DFT results

- ZrTi<sub>5</sub>WN<sub>7</sub> [R3m]: AM05 DOS near E<sub>F</sub> (about ±0.4 eV) 0.422 states/eV per atom